First-principles data

With r2SCAN, we obtain for Ca$_{3}$Sc$_{2}$Si$_{3}$O$_{12}$ in Ia$\bar{3}$d, No. 230 a magnitude of C$_{Q}$(Sc) of 11.0 MHz, a frequency of the uppermost Sc NQR line of 2.36 MHz, a main component V$_{zz}$ of the EFG tensor at Si of -1.77 ×10²¹ V/m², a Si quadrupolar asymmetry parameter η$_{Q}$ of 0.00, a main component V$_{zz}$ of the EFG tensor at O of 5.79 ×10²¹ V/m² and an O quadrupolar asymmetry parameter η$_{Q}$ of 0.25. With r2SCAN, we obtain for MgGa$_{2}$Al in P4/mmm, No. 123 a magnitude of C$_{Q}$(Ga) of 11.9 MHz, a frequency of the uppermost Ga NQR line of 6.15 MHz, a main component V$_{zz}$ of the EFG tensor at Al of 0.42 ×10²¹ V/m², an Al quadrupolar asymmetry parameter η$_{Q}$ of 0.00, a magnitude of C$_{Q}$(Al) of 1.49 MHz and a frequency of the uppermost Al NQR line of 0.448 MHz. With r2SCAN, we obtain for NaLi$_{2}$AlF$_{6}$ in R3, No. 146 a magnitude of C$_{Q}$(Al) of 0.033 MHz and a frequency of the uppermost Al NQR line of 0.010 MHz. Calculations on Eu$_{2}$BiNbO$_{6}$ in C2/m, No. 12 with r2SCAN yield a magnitude of C$_{Q}$(Bi) of 41.1 MHz, a frequency of the uppermost Bi NQR line of 6.71 MHz, a main component V$_{zz}$ of the EFG tensor at Nb of -1.57 ×10²¹ V/m², a Nb quadrupolar asymmetry parameter η$_{Q}$ of 0.41, a magnitude of C$_{Q}$(Nb) of 12.1 MHz and a frequency of the uppermost Nb NQR line of 1.99 MHz. Calculations on CaRh$_{2}$GaGe in P4/nmm, No. 129 with r2SCAN yield a magnitude of C$_{Q}$(Ga) of 5.27 MHz, a frequency of the uppermost Ga NQR line of 2.64 MHz, a main component V$_{zz}$ of the EFG tensor at Ge of -5.34 ×10²¹ V/m², a Ge quadrupolar asymmetry parameter η$_{Q}$ of 0.00, a magnitude of C$_{Q}$(Ge) of 25.3 MHz and a frequency of the uppermost Ge NQR line of 4.22 MHz. Calculations on ordered Na$_{0.5}$Li$_{0.5}$CdCl$_{3}$ in R3, No. 146 with r2SCAN yield a magnitude of C$_{Q}$(Li) of 0.010 MHz and a frequency of the uppermost Li NQR line of 0.005 MHz. Calculations on SrCaVF$_{6}$ in P$\bar{3}$1c, No. 163 with r2SCAN+U yield a magnitude of C$_{Q}$(Ca) of 2.19 MHz, a frequency of the uppermost Ca NQR line of 0.470 MHz, a main component V$_{zz}$ of the EFG tensor at V of 0.32 ×10²¹ V/m², a V quadrupolar asymmetry parameter η$_{Q}$ of 0.00, a magnitude of C$_{Q}$(V) of 0.400 MHz and a frequency of the uppermost V NQR line of 0.086 MHz. With r2SCAN, we obtain for BaCu$_{2}$ in I4$_{1}$/amd, No. 141 a magnitude of C$_{Q}$(Cu) of 28.1 MHz and a frequency of the uppermost Cu NQR line of 14.0 MHz. Calculations on Sc$_{5}$CoPd$_{2}$ in Pbam, No. 55 with r2SCAN yield a magnitude of C$_{Q}$(Pd) of 75.2 MHz and a frequency of the uppermost Pd NQR line of 20.9 MHz. Calculations on Gd$_{3}$CuGeS$_{7}$ in P6$_{3}$, No. 173 with r2SCAN yield a magnitude of C$_{Q}$(Cu) of 46.5 MHz, a frequency of the uppermost Cu NQR line of 23.2 MHz, a main component V$_{zz}$ of the EFG tensor at Ge of -2.16 ×10²¹ V/m², a Ge quadrupolar asymmetry parameter η$_{Q}$ of 0.00, a magnitude of C$_{Q}$(Ge) of 10.2 MHz and a frequency of the uppermost Ge NQR line of 1.71 MHz. With r2SCAN, we obtain for RbSi$_{2}$O$_{4}$(OH) in Pna2$_{1}$, No. 33 a magnitude of C$_{Q}$(H) of 0.082 MHz and a frequency of the uppermost H NQR line of 0.064 MHz. With r2SCAN, we obtain for SrMgInSn$_{2}$ in I$\bar{4}$m2, No. 119 a magnitude of C$_{Q}$(Mg) of 1.28 MHz, a frequency of the uppermost Mg NQR line of 0.385 MHz, a main component V$_{zz}$ of the EFG tensor at In of 3.68 ×10²¹ V/m², an In quadrupolar asymmetry parameter η$_{Q}$ of 0.00, a magnitude of C$_{Q}$(In) of 68.7 MHz and a frequency of the uppermost In NQR line of 11.5 MHz. With r2SCAN, we obtain for KNbMoO$_{6}$ in P3, No. 143 a magnitude of C$_{Q}$(Nb) of 55.2 MHz, a frequency of the uppermost Nb NQR line of 9.19 MHz, a main component V$_{zz}$ of the EFG tensor at Mo of 3.50 ×10²¹ V/m², a Mo quadrupolar asymmetry parameter η$_{Q}$ of 0.00, a magnitude of C$_{Q}$(Mo) of 1.86 MHz and a frequency of the uppermost Mo NQR line of 0.559 MHz. Calculations on SrMgB$_{12}$ in P4/mmm, No. 123 with r2SCAN yield a magnitude of C$_{Q}$(Mg) of 0.207 MHz and a frequency of the uppermost Mg NQR line of 0.062 MHz. Calculations on Pt$_{2}$NiAl in Cmmm, No. 65 with r2SCAN yield a magnitude of C$_{Q}$(Al) of 2.69 MHz and a frequency of the uppermost Al NQR line of 0.756 MHz. With r2SCAN+U, we obtain for Cs2Ni3VF12 in R-3m a magnitude of C$_{Q}$(Ni) of 30.7 MHz, a frequency of the uppermost Ni NQR line of 15.4 MHz, a main component V$_{zz}$ of the EFG tensor at V of 10.5 ×10²¹ V/m², a V quadrupolar asymmetry parameter η$_{Q}$ of 0.51, a magnitude of C$_{Q}$(V) of 13.2 MHz and a frequency of the uppermost V NQR line of 2.75 MHz.